compound, space group, case, functional, result
intermetallic CrMn2Al(110) surface, "P4/mmm, tetragonal", thickness t = 8.0 Å, PBEsol+DMFT, maximum dynamically screened moment of a d shell in the paramagnetic state 1.745 μ_B; largest instantaneous d-shell magnetic moment 2.614 μ_B; quasiparticle mass enhancement 1/Z 2.624
L21 AlCo2Ti, -, -, PBEsol+DMFT, maximum dynamically screened moment of a d shell in the paramagnetic state 0.340 μ_B; largest instantaneous d-shell magnetic moment 1.581 μ_B; quasiparticle mass enhancement 1/Z 1.634
beryllium silver vanadium oxide BeAgVO4, "I-4, tetragonal", "neutral Be self-interstitial (Be_i), periodic cell with 35 atoms", PBEsol+DMFT, maximum dynamically screened moment of a d shell in the paramagnetic state 1.006 μ_B; largest instantaneous d-shell magnetic moment 1.602 μ_B
intermetallic Pt5Ni(10-10) surface, "P-62m, hexagonal", thickness t = 12.2 Å, PBEsol+DMFT, maximum dynamically screened moment of a d shell in the paramagnetic state 0.487 μ_B; largest instantaneous d-shell magnetic moment 1.064 μ_B; quasiparticle mass enhancement 1/Z 1.285